Calculated properties

| Compound | System | Functional | Remark | VBM depth below vacuum [eV] |
|---|---|---|---|---|
| InSbS3 | 2D form | PBEsol | doubtful | 5.7 |
| WMoO6 | 2D form, in-plane εxx = εyy = -1.5% | revTPSS | doubtful | 8.2 |